First-principles data

cubic intermetallic Hf2ReGa (Fm-3m) / a learned potential, on a structure that the potential relaxed and DFT didn't / V_MLIP (MLIP-relaxed geometry, not DFT-relaxed): 17.82 Å^3/atom / formation energy from a machine-learning potential on its own relaxed structure without DFT relaxation: -0.374 eV atom⁻¹ / ΔE_MLIP vs. competing phases (MLIP-relaxed, not DFT-relaxed): 115 meV/atom
WSe2 grown in a hydrogen ambient (10^−3.5 bar, 1000 °C, anion share 0.3) with Nb at a doping level of 10^19 cm⁻³ and given a post-growth anneal at 425 °C / HSE06 defect energies with mass action / log₁₀ of the free-hole density nh in cm⁻³: 18.17 / solute supersaturation Δμ: -1.10 eV
rhombohedral Y2GeI2 (R3m) / r2SCAN+rVV10 / magnetization M: 0.00 μ_B/atom
rhombohedral barium beryllium oxide BaBe2O3 (R-3m) / r2SCAN+rVV10 / E_f: -2.89 eV atom⁻¹
Sr3NTe (Pm-3m) / r2SCAN+rVV10 / E_f: -1.11 eV atom⁻¹
Mg6MoH12 (R-3) / r2SCAN+rVV10 / mass density: 2.46 g/cc / E_compound − E_competing phases: 46 meV/atom / cohesive energy: 2.58 eV atom⁻¹
tetragonal thallium zinc fluoride Tl2ZnF4 (I4/mmm) / the study of doping limits (r2SCAN, against HSE06's band edges) / lowest Fermi level attainable by p-type doping, referenced to the VBM: 1.29 eV / depth of the n-type pinning level below the bottom of the conduction band: 0.99 eV
cubic Sr2TiGeO6 (Fm-3m) / DFT (PBEsol) / E_f: -2.82 eV atom⁻¹